Simulation summary

[r2SCAN] pyroxene CaZnGe2O6, temp. 600 K: lattice thermal conductivity within one 100 nm grain (a) = 1.9 W/(m K), lattice thermal conductivity within one 100 nm grain (b) = 1.7 W/(m K), lattice thermal conductivity within one 100 nm grain (c) = 2.7 W/(m K)
[r2SCAN] La2BiO2 (space group I4/mmm) (remark: has imaginary modes; without LO-TO splitting): top optical phonon = 431 cm-1
[r2SCAN+rVV10] ordered Sr0.25Ca0.75Te (space group Cmmm), temp. 300 K: frequency below which heat is carried (50%) = 45 cm-1, frequency below which heat is carried (90%) = 90 cm-1
[r2SCAN] Tb2O3 (space group Ia-3), at 600 K: lattice thermal conductivity = 6.1 W/(m K), isotopically pure lattice thermal conductivity = 6.1 W/(m K), lattice thermal conductivity in 100 nm grains = 3.8 W/(m K), lattice thermal diffusivity = 2.3 mm²/s, isochoric heat capacity = 2.58 MJ/(m³ K), heat capacity weighted anharmonic linewidth percent of frequency = 3.1